| crystal | symmetry | case | functional | remark | surface energy per unit area [J m⁻²] |
|---|---|---|---|---|---|
| Ni2ZrCaAs2 | P-3m1, No. 164 | (01-12) surface plane, no spin | r2SCAN+rVV10 | - | 1.46 |
| Sn2AuPtBa | P4/nmm, No. 129 | (101) surface plane | DFT-r2SCAN | perhaps lowered by a distortion | 0.79 |
| β-zinc molybdenum oxide | - | (010) surface plane | DFT-r2SCAN | - | 0.40 |
| Cu3Au4 | I4/mmm | (107) surface | DFT-r2SCAN | - | 1.08 |
| PrScO3 | Pnma | (001) surface | DFT-r2SCAN | - | 1.46 |
| K2Ti2O5 | C2/m | (110) surface | r2SCAN+rVV10 | - | 0.70 |
| B16SbAs8P7 | I-4, No. 82 | (105) surface plane | DFT-r2SCAN | may be polar | 1.78 |
| antiperovskite La3AlN | Pm-3m | (110) surface | DFT-PBEsol | - | 1.05 |